Computed values

- SrNaP in No. 129: PBEsol ΔEf -0.62 eV per atom
- CuAuZr4 in No. 65: HSE06 DOS within ~0.2 eV of EF 0.456 states/eV per atom
- Cr4MnCaSe8 in No. 216, -0.5% [111] uniaxial strain: PBEsol mean atomic volume 22.0 Å³/atom
- AlCoLa in No. 12: AM05 DOS within ~0.2 eV of EF 0.709 states/eV per atom